the reaction AlH2(Cp)* → AlH2* + (Cp)* on Al-terminated Ni2Al3(10-11) by RPBE//rev-vdW-DF2 (remark: an earlier saddle may be higher; no saddle was found on the path) => maximum energy along the proposed reaction path, relative to the gas-phase reactant -1.06 eV
amorphous oxide with a metal composition of In:Ga:Zn = 1:1:2, O atom (bonded to 1 In, 1 Ga and 1 Zn; 2.74 Å from the defect) at an O vacancy holding two H (charge 0; as two H on metals; the missing O was bonded to 1 Ga and 2 Zn; nearest metals Ga at 1.9 Å, Zn at 1.9 Å, Zn at 2.1 Å, Zn at 3.1 Å and Ga at 3.3 Å) by LAK on r2SCAN geometries (remark: such values missed their lab check; a learned potential made the glass) => ¹⁷O NMR quadrupolar coupling parameter C_Q 5.40 MHz
monoclinic HfO2, Ta–Lu defect pair (TaHf–LuHf), charge +1, spin 1/2, about C1 symmetry, nucleus: Lu with 7 O at 2.15 to 2.33 Å, part of the defect, 2.33 Å from the atom with the most spin by HSE06 hybrid DFT => N↑ − N↓ in the atom's Voronoi cell -0.003 electrons, atomic s spin population ρs (PAW sphere) -0.001 electrons, p contribution to the site's PAW-sphere spin magnetisation -0.001 electrons, atomic d spin population ρd (PAW sphere) -0.006 electrons, f-projected spin magnetization within the atom's PAW sphere 0.003 electrons
ordered In0.25Al0.75As (space group P-43m, No. 215), Ni at the Al position (NiAl), ordered alloy by DD-RSH-CAM (remark: less sure for a partly filled d or f shell; this method missed its lab check) => (0/-1) acceptor level above the valence band 0.12 eV, (0/-1) acceptor level below the conduction band 2.14 eV
clean Ir(111) surface, etch step CH3Cl(g) → CH3 (on 1 Ir) + Cl (on 3 Ir) (CH3Cl breaking its C-Cl bond), 1.02 nm² slab cell by r2SCAN+rVV10 => Bader charge of the reacting C at the TS -0.10 e, Bader charge of the reacting Cl at the TS -0.32 e
hydroxylated α-cristobalite SiO2(101) (single silanols, 4.9 OH/nm²), C atom (in C6H17HfN2S; bonded to 3 H and N; one of 2 alike) of the adsorbed product of the step O-Hf(NEtMe)3* + H2S → O-Hf(NEtMe)2(SH)* + HNEtMe (earlier: Hf(NEtMe)4 binds at O-H and loses NEtMe as HNEtMe), coverage = 0.61/nm2 by r2SCAN ΔSCF on r2SCAN+rVV10 geometries (remark: its lab check passed, but had no case like this; the product may have lower forms) => C 1s BE (vs. E_vac of the adsorbate-free surface, one-point calibration to experiment) 290.60 eV
reaction Ru(EtCp)2* → Ru(EtCp)* + (EtCp)* on Al/Ru-terminated RuAl(110) by optB88-vdW//rev-vdW-DF2 (remark: this method puts whole depositions too far uphill) => reaction energy relative to isolated adsorbed species, without coadsorbate interactions -1.70 eV
C2H6 adsorbed on bare β-Si3N4(0001), coverage 0.67 per nm², intact by r2SCAN+rVV10 (remark: the surface is metastable, as it has a lower form; at best metastable, as a reacted form is lower in r2SCAN+rVV10) => substrate deformation energy E_def,sub 0.11 eV, molecular deformation energy on adsorption 0.13 eV, interaction energy of adsorbate and substrate frozen in their adsorbed geometries -0.81 eV, adsorption energy contribution from nonlocal vdW correlation -0.20 eV
oxo-transfer reaction RhH(CO)3 + N2O → RhH(O)(CO)3 + N2 in the gas phase by CCSD(T)//ωB97X-D3(BJ) (remark: the same calculation in ωB97M-V missed its lab check on transition metals' reaction enthalpies; a species has a lower, rearranged form) => ΔH_rxn at 298 K -35.5 kJ/mol
cubic BAs (space group F-43m, No. 216), As–As defect pair (AsB–AsB), charge 0, atom: As with 5 As at 2.36 to 2.64 Å, part of the defect by HSE06 ΔSCF on r2SCAN geometries (remark: such values missed their lab check; one k-point can split like atoms by about 0.3 eV) => As 3d BE shift vs. pristine crystal -0.42 eV
Co segregant at the Al-terminated Ir(111)/α-Al2O3(0001) coincidence interface, ground-state solute site, one solute per 0.77 nm² of interface, lattice-matched at 3:1 surface cells with a 30° twist, Al2O3 strained by -1.1% and -1.1% by r2SCAN meta-GGA (remark: an idealized interface, with no sites tried inside the Al2O3) => shortest Co-Ir distance from the solute 2.65 Å, atoms-in-molecules (AIM) charge of the Co solute atom 0.67 e, magnetic moment of the Co solute (Hirshfeld) 2.07 μ_B, Voronoi cell volume of the Co solute 13.6 Å3
Br-Ge(100) surface (2×1, 1 Br on each dimer atom), etch step (*Ge)2(*GeBr)GeBr + H2O(g) → (*Ge)2GeBr(OH) + *GeHBr (H2O breaking the Ge-Ge dimer bond), A_cell = 1.28 nm² by transition-state theory on HSE06-D3(BJ)//r2SCAN+rVV10 with a ωB97M-V cluster correction (remark: r2SCAN+rVV10 missed its lab check on barriers) => log₁₀[r(1 Torr, 25 °C)/s⁻¹] for reaction from the gas phase (r per free site) -20.7, log₁₀[r(1 Torr, 250 °C)/s⁻¹] for reaction from the gas phase (r per free site) -11.0, log₁₀[r(1 Torr, 600 °C)/s⁻¹] for reaction from the gas phase (r per free site) -5.7, log10 of the rate constant in s⁻¹ for reaction from the adsorbed state at 25 °C -17.2, log10 of the rate constant in s⁻¹ for reaction from the adsorbed state at 250 °C -4.6, log10 of the rate constant in s⁻¹ for reaction from the adsorbed state at 600 °C 2.1
pristine AlN(10-10), N atom (bonded to 2 C and Si, and to Al of the surface) of intact adsorbed SiH3(NiPr2), coverage = 1.08/nm2 by HSE06 ΔSCF on r2SCAN+rVV10 geometries (remark: its lab check passed, but had no case like this; at best metastable, as a reacted form is lower) => N 1s BE (vs. E_vac of the adsorbate-free surface, one-point calibration to experiment) 404.89 eV, nitrogen 1s core-electron binding energy shift (ΔCEBE) from the same level in the substrate 3.77 eV
amorphous phase of ZrO2, reaction Zr-O + CH3OH → Zr-OCH3 + H-O of one molecule with one Zr-O bond, attack on Zr bonded to 6 O, cleaving one typical 2.13 Å bond to O that links 3 Zr, at 110° and 143° to that bond by PBE0-D3(BJ) on r2SCAN+rVV10 geometries (remark: a learned potential made the glass; the molecule splits at another bond first; the attacked bond doesn't fully break) => calculated supercell band gap at Γ in the product state 5.87 eV
RhSi (space group Pnma), Cr on Si's site by PBEsol on r2SCAN geometries (remark: not checked against measurements) => solution energy of Cr relative to bulk Cr and bulk Si 3.33 eV
O vacancy with added 2 H near the interface of Al2O3 on 4H-SiC(0001), 0.8 Å from interface 1 on the amorphous Al2O3 side, Si-face (0001) 4H-SiC/Al2O3 interface by r2SCAN meta-GGA (remark: one site in one model; one charge is only metastable; the passivant doesn't stay bonded at the defect; the same calculation in HSE06 missed its lab check) => Fermi level above the 4H-SiC VBM at which charge states +4 and +2 have equal formation energy -0.54 eV, Fermi level above the 4H-SiC VBM at which charge states +3 and +2 have equal formation energy -1.35 eV